crystal, space group, case, method, result
Ga3BP4, "P-4m2, #115", "biaxial ε∥ = +0.75%, (001) plane", r²SCAN, lowest optical-branch frequency at the BZ center (negative for an imaginary mode) 95.89 cm⁻¹
NiAs-type magnesium selenide, -, "biaxial ε∥ = -1.5%, (0001) plane", r²SCAN, "lowest optical-branch frequency at the BZ center (negative for an imaginary mode) 129.1 cm⁻¹; directionally averaged lattice thermal conductivity κL at 300 K 6.162 W/m·K; basal-plane (⊥ c) lattice thermal conductivity at T = 300 K 5.443 W/m·K; c-axis κ_lat at 300 K 7.599 W/m·K; mean phonon thermal conductivity κph at 300 K, excluding phonon-isotope scattering 6.416 W/m·K"
cesium magnesium arsenide CsMgAs, "P4/nmm, #129", -, PET-OMAD-S (machine-learned potential), lowest optical-branch frequency at the BZ center (negative for an imaginary mode) 57.17 cm⁻¹
TaNb2VC4, P3m1, -, GGA-PBEsol, lowest optical-branch frequency at the BZ center (negative for an imaginary mode) 98.15 cm⁻¹
K3Na6As2P, Immm, "+3% biaxial strain in the (010) plane, other dimensions held", HSE, lowest optical-branch frequency at the BZ center (negative for an imaginary mode) 33.12 cm⁻¹
magnesium lithium vanadium oxide MgLiVO4, "Cmcm, #63", under an applied pressure of 2.5 GPa, PET-OMAD-S+D3(BJ) (machine-learned potential), lowest optical-branch frequency at the BZ center (negative for an imaginary mode) 103.8 cm⁻¹
LiNa2BN2, "I4/mmm, #139", -, GGA-PBEsol, lowest optical-branch frequency at the BZ center (negative for an imaginary mode) -176.5 cm⁻¹; mean electronic dielectric constant ε∞ 3.503; isotropically averaged refractive index n(λ → ∞) 1.871
potassium niobium sulfide KNbS2, "P-6m2, #187", -, PET-MAD-S 1.6 (machine-learned potential), "lowest optical-branch frequency at the BZ center (negative for an imaginary mode) 116.5 cm⁻¹; directionally averaged lattice thermal conductivity κL at 300 K 14.19 W/m·K; basal-plane (⊥ c) lattice thermal conductivity at T = 300 K 17.89 W/m·K; c-axis κ_lat at 300 K 6.789 W/m·K; mean phonon thermal conductivity κph at 300 K, excluding phonon-isotope scattering 14.47 W/m·K"